We ran r2SCAN on In substituting for Au (site 3 of 3) in Sr2Au4Ga3Al (C222) (1 in 12) and found that its DOS within ~0.4 eV of EF is 0.396 states/eV per atom. When an atomically thin sheet of HfZrS₂Se₂ (#11) (1-layer-thick film) is calculated with HSE06+D3, the calculated bandgap energy is 1.49 eV.